At the LDA level, antipolar orthorhombic ZrO2 (space group Pbca) with substitutional molybdenum at 12.5% of cation sites and charge-compensating vacancies at 6.25% of cation sites (stress-free, one quasi-random Zr26Mo4O64 cell) (remark: not checked against measurements) shows a min(apc, bpc, cpc) of 4.935 Å, a length of the middle pseudocubic axis of 5.016 Å and a length of the longest pseudocubic cell edge of 5.189 Å.

At the LDA level, antipolar orthorhombic (Pbca) Hf0.5Zr0.5O2 doped with 6.25 cat.% Gd, charge-compensated by oxygen vacancies on 1.56% of the O sites (clamped to the polar phase's (111) plane at +1% biaxial strain, in its own lowest orientation, one quasi-random Hf15Zr15Gd2O63 cell) (remark: not checked against measurements) shows a min(apc, bpc, cpc) of 5.015 Å, a length of the middle pseudocubic axis of 5.065 Å and a length of the longest pseudocubic cell edge of 5.225 Å.